Computed values

ScZr2Si [I-4m2] was studied in PET-OMAD-S (machine-learned potential), where its bulk modulus equals 96 GPa. Within PBEsol, CaCdAg4S4 [C2/m] is found to have a bulk modulus of 75 GPa. Within PBEsol, CaMg3SnN4 [Cm] is found to have a bulk modulus of 104 GPa. Within PBEsol, Ca2CdTe3 [P-3m1] is found to have a bulk modulus of 45 GPa. Within vdW-DF-C09, LiSnP [P3m1] is found to have a bulk modulus of 29 GPa. Zn3CdP8 [P1] was studied in PBEsol, where its bulk modulus equals 73 GPa. BaSr3Cl4Br4 [I4mm] was studied in PET-OMAD-S (machine-learned potential), where its bulk modulus equals 33 GPa. BaAlGaSiSe6 [P1] was studied in PET-OMat-S (machine-learned potential), where its bulk modulus equals 22 GPa. Experiment gives HfO2 (PbCl2 type, Pnma) at ambient pressure a bulk modulus of 340 GPa. tetragonal hafnium(IV) oxide (at 7.5 gigapascals) was studied in r2SCAN, where its bulk modulus equals 245 GPa. Within PET-MAD-S 1.6 (machine-learned potential), SrMgZn4 [P6/mmm] is found to have a bulk modulus of 52 GPa. TaRh [P21/m] was studied in PBEsol, where its bulk modulus equals 251 GPa. Ba3GaO [Pm-3m] was studied in MACE-MPA-0 (machine-learned potential), where its bulk modulus equals 31 GPa.